Q: What does PET-OMat-S (machine-learned potential) give for Ba3NiRu2Ir3Sb4As2 in C2?
A: The volume is 24.1 Å³/atom.

Q: What does PET-OMat-S (machine-learned potential) give for Cu2Mn2Ga2Se5S in P1 (remark: not the ground state)?
A: The shear modulus (Hill average) is 21.66 GPa, the Young's modulus (Hill average) is 57.89 GPa, the highest zone-centre vibration of the computed cell is 321.7 cm⁻¹, the energy of mixing from CuMnGaS3 and CuMnGaSe3 in the Cm structure is -0.173 meV/atom, the Poisson's ratio (Hill average) is 0.336 and the longitudinal speed of sound in a polycrystal is 4.245 km/s.

Task: estimate the r²SCAN result for Pt_Ir in SrIrZn2 in R3m (sublattice concentration 1/8).
Answer: substitution energy -1.17 eV

Task: estimate the r²SCAN result for AlIn3Cu2 in Fmm2.
Answer: density 7.526 g/cm³, mean distance to the nearest neighbour 2.702 Å, lattice constant a 5.244 Å, lattice constant b 9.119 Å, lattice constant c 9.201 Å and mean distance from Al to its 15 nearest neighbours 3.150 Å

Q: What does GGA-PBEsol give for KCd2F5 in Immm?
A: The electron effective mass is 0.46 m_e.

Task: estimate the HSE06 result for YCu11Zn in P-1.
Answer: density of states within about 0.4 eV of the Fermi level 0.284 states/eV per atom

Task: estimate the GGA-PBEsol result for Ge substituting for Sb (site 2 of 3) in In2Al2PSb3 in P1 (1 in 12).
Answer: substitution energy 0.66 eV

Q: What does SOGGA11 give for V_La^{0} (next to 3 Pd and 4 Pt) in La4PtPd3 in Pmm2 (simulation box of 32 atoms)?
A: The density of states within about 0.4 eV of the Fermi level is 0.742 states/eV per atom.